compound; system; theory; remark; net spin moment of the cell at charge +2 [μB]
an O vacancy with added 2 F near the interface of monoclinic HfO2(001) on amorphous SiO2; 0.6 Å into the amorphous SiO2 from interface 1; DFT-HSE06; one site in one model; 0.00
C dangling bond (backed by three Si, a C adatom over a second-layer C) with added H near the interface of nitrided SiO2 on the polar faces of 4H-SiC; nitrided SiO2/4H-SiC(0001) Si-face interface 1, 0.4 Å into the amorphous SiO2; DFT-HSE06; one site in one model; 0.00